Simulation summary

* YAg2Cl5 (space group C2/c): r2SCAN meta-GGA r2SCAN E_g w/o SOC 3.26 eV
* Ba₆Sb₂I₃Br (space group C2/m, no. 12): r²SCAN+rVV10 average Ba Bader charge 1.27 e, average Sb Bader charge -1.91 e, average I Bader charge -0.94 e, average Br Bader charge -0.97 e
* LaPd4P2 (space group P42/mnm): r2SCAN meta-GGA intensity reflection coefficient at 450 nm 48 %, intensity reflection coefficient at 550 nm 47 %, intensity reflection coefficient at 633 nm 50 %, intensity reflection coefficient at 650 nm 52 %
* Ba₂NiIrIn₄ (space group Amm2, no. 38): r2SCAN meta-GGA resistivity–mean free path product along the worst axis 23.7 ×10⁻¹⁶ Ω m²